| crystal | space group | case | functional | result |
|---|---|---|---|---|
| Hf3Ru3BiAs2 | P3 | +4.5% biaxial strain in the (0001) plane | DFT-PBEsol | lattice constant a 7.019 Å; lattice constant c 3.742 Å; density 12.46 g/cm³; mean distance to the nearest neighbour 2.633 Å; shortest distance from As to its first shell of neighbours 2.529 Å; longest distance from As to its first shell of neighbours 2.784 Å |
| LuNbO2Se2 | P-4m2 | at 8 GPa | DFT (LDA) | lattice constant a 3.401 Å; lattice constant c 8.630 Å; density 7.616 g/cm³; mean distance to the nearest neighbour 2.218 Å; shortest distance from Se to its first shell of neighbours 2.399 Å; longest distance from Se to its first shell of neighbours 2.399 Å |